{"formula": "(110)-oriented intermetallic TiMnIrSn surface", "sg": "F-43m", "case": "8.7 Å film", "xc": "r²SCAN+rVV10", "remark": "doubtful", "magnetic moment [μB per atom]": 1.00}